First-principles data

Crystal, Space group, Theory, Maximum eigenvalue of the hole effective-mass tensor [m_0], Separation ΔE between the top valence band and the next lower band at the hole band edge [eV], Minimum energy separation to the next conduction band for states near the CBM [eV], Minimum VB1–VB2 splitting over states near the VBM [eV]
K2CdI2F2, I4/mmm, r2SCAN meta-GGA, 13.42, 0.00, 3.00, 0.00